Cu$_{8}$Al, thin film exposing the (100) face, film thickness ~8 Å, {110}-oriented with respect to the parent cubic axes, Ni in place of the outermost Cu
functional: PBEsol
mean distance to the nearest neighbour: 2.390 Å
height between the outermost atoms: 5.995 Å
distance from a replaced site to the nearest atom of the rest of the film: 2.362 Å

stannite Cu$_{2}$CdSiTe$_{4}$ (100), 12.2 Å thick layer
functional: PBEsol
mean distance to the nearest neighbour: 2.529 Å
distance between the film's outermost nuclei: 12.34 Å
shortest distance between two atoms: 2.411 Å

CoNi$_{2}$Cu$_{2}$ (0001) [P$\bar{3}$m1], 10.2 Å thick layer
functional: r2SCAN
mean distance to the nearest neighbour: 2.464 Å
distance between the film's outermost nuclei: 8.099 Å
shortest distance between two atoms: 2.454 Å

FeCo$_{5}$ (010) [Cmmm], 5.3 Å thick layer
functional: r2SCAN
mean distance to the nearest neighbour: 2.483 Å
distance between the film's outermost nuclei: 3.532 Å
shortest distance between two atoms: 2.483 Å

Pd3Se [I-4], (100) surface, 12.6 Å film
functional: PBEsol
mean distance to the nearest neighbour: 2.479 Å
distance between the film's outermost nuclei: 11.91 Å
shortest distance between two atoms: 2.377 Å

Y$_{4}$RuPt$_{3}$ (110) [P4/mmm], 7.3 Å thick layer
functional: r2SCAN
mean distance to the nearest neighbour: 2.907 Å
distance between the film's outermost nuclei: 4.910 Å
shortest distance between two atoms: 2.770 Å

Y$_{2}$SbTe (110) [P4/mmm], 9.2 Å thick layer
functional: r2SCAN
mean distance to the nearest neighbour: 3.009 Å
distance between the film's outermost nuclei: 6.513 Å
shortest distance between two atoms: 2.918 Å

NbW$_{2}$Mo$_{2}$S$_{10}$ [Cm], 2D sheet, 2-layer
functional: r²SCAN+D3(BJ)
mean distance to the nearest neighbour: 2.405 Å
height between the outermost atoms: 9.184 Å
mean spacing of the layers: 6.054 Å